Calculated properties

At the PBEsol level, Co2 Mn1 Ni9 Pd3 (space group Cm) shows a mean interatomic distance between cobalt and its 12 nearest neighbouring atoms of 2.499 Å and a mean interatomic distance between manganese and its 12 nearest neighbouring atoms of 2.503 Å.
At the r2SCAN level, Co3Ni3Cu10 (space group Cmmm) shows a mean interatomic distance between cobalt and its 12 nearest neighbouring atoms of 2.518 Å.
According to r2SCAN, Al4 Co1 Ni1 Pt4 Ti2 (space group Cm) has a mean interatomic distance between cobalt and its 12 nearest neighbouring atoms of 2.681 Å and a mean interatomic distance between nickel and its 12 nearest neighbouring atoms of 2.691 Å.
According to PBEsol, Co6 Fe2 Pd1 (space group C2/m) has a mean interatomic distance between cobalt and its 12 nearest neighbouring atoms of 2.499 Å.
According to r2SCAN, Co1 Fe4 Ga1 (space group Cm) has a mean interatomic distance between cobalt and its 12 nearest neighbouring atoms of 2.607 Å and a mean interatomic distance between iron and its 12 nearest neighbouring atoms of 2.613 Å.
According to PBEsol, Co3 Fe2 Mn1 Pt4 (space group P2/m) has a mean interatomic distance between cobalt and its 12 nearest neighbouring atoms of 2.637 Å and a mean interatomic distance between iron and its 12 nearest neighbouring atoms of 2.633 Å.
At the r2SCAN level, Co3 Fe2 Ga1 (space group C2/m) shows a mean interatomic distance between cobalt and its 12 nearest neighbouring atoms of 2.582 Å and a mean interatomic distance between iron and its 12 nearest neighbouring atoms of 2.594 Å.
According to PBEsol, Co4 Fe1 Mn1 Ni4 (space group Pmm2) (remark: doubtful) has a mean interatomic distance between cobalt and its 12 nearest neighbouring atoms of 2.451 Å.
At the r2SCAN level, Co2 Ni5 Pd2 (space group C2/m) shows a mean interatomic distance between cobalt and its 12 nearest neighbouring atoms of 2.528 Å.
According to PBEsol, Co5 Cu2 (space group C2/m) has a mean interatomic distance between cobalt and its 12 nearest neighbouring atoms of 2.463 Å.
At the r2SCAN level, Co2 Ir1 Mo1 Si3 Ti2 (space group Pm) shows a mean interatomic distance between cobalt and its 12 nearest neighbouring atoms of 2.635 Å and a mean interatomic distance between iridium and its 12 nearest neighbouring atoms of 2.669 Å.
According to r2SCAN, Co1 Ni1 (space group P2/m) has a mean interatomic distance between cobalt and its 12 nearest neighbouring atoms of 2.465 Å.